r²SCAN+SOC predicts that lead monosulfide in #62 (remark: The undoped crystal's own electrons and holes change the coefficient by 10 μV/K or more up to 10¹⁸ per cm³ at 900 K, and the second set's often at heavier doping and lower temperature too. Those values hang on the gap, and on giving electrons and holes the same relaxation time. r2SCAN usually makes a gap too narrow. HSE06 gives these bands a gap of 1.31 eV) has an intrinsic carrier concentration ni at T = 600 K of 1.7e+15 cm^-3 and an intrinsic carrier concentration ni at T = 900 K of 1.4e+17 cm^-3. r²SCAN+U gives BaYMn2O5 in P4/nmm (remark: In frozen waves, with the same functional and other k-points, the mode nearest to the one at 52 cm⁻¹ lies at 37, so that frequency is doubtful; In frozen waves, with the same functional and other k-points, the mode nearest to the one at 306 cm⁻¹ lies at 320, so that frequency is doubtful) a dω_max/dP of 5.2 cm-1/GPa, a Grüneisen parameter of the highest-frequency mode of 1.15 and a K0 of 122 GPa. DFT (r2SCAN) predicts that nisbite (nickel diantimonide) (remark: without LO-TO splitting) has a highest Γ-point phonon frequency of 239 1/cm. DFT (r2SCAN) predicts that CaZn2Ti2O7 in Imm2 has a NLO coefficient d_powder of 9.30 pm/V, a maximum SHG coefficient d for parallel pump and harmonic polarizations of 11.3 pm/V and a Miller's delta of 0.216 pm/V. DFT (r2SCAN) gives LaNb3O9 in #5 (remark: without LO-TO splitting) a highest Γ-point phonon frequency of 945 1/cm. DFT (r2SCAN) gives TbRhO3 in #62 a high-frequency relative permittivity of 8.45, an ionic permittivity of 8.55, a refractive index of 2.91, a birefringence of 0.208, a R (below Eg) of 0.238 and an electronic polarizability volume of 9.76 Å³ per formula unit. HSE06+SOC gives Ag2InAlTe4 in #82 an intrinsic S at T = 900 K (DOS scattering model) of -734 uV/K. DFT (r2SCAN) gives caesium magnesium fluoride in #221 a static εr of 7.1.